Simulation summary

Compound; Space group; Method; Result
Tl3HgCdTa3O14; C2/c; DD-RSH-CAM with spin-orbit coupling; calculated band gap 2.35 eV
V-Co-Ru-Al compound VCoRu3Al3; R-3m; DFT (r2SCAN); "shear modulus 125 GPa; Young's modulus E 318 GPa"